First-principles data

Calculations on Si on C's site near the interface of SiO2 on the polar faces of 4H-SiC (5.8 Å into the 4H-SiC from interface 2, the C face, (000-1), of 4H-SiC against SiO2, at a site bonded to 4 Si) with DFT-HSE06 (remark: one site in one model; one charge is only metastable; this method missed its lab check) yield a position of the +2/+1 charge transition level relative to the valence-band maximum of 4H-SiC of -0.24 eV, an ε(+2/+1) relative to the conduction band minimum of 4H-SiC, measured downward of 3.38 eV, a (+2/+1) charge transition level above the VBM of amorphous SiO$_2$ of 2.20 eV and a thermodynamic transition level (+2/+1), energy below the conduction band minimum of amorphous SiO$_2$ of 5.27 eV.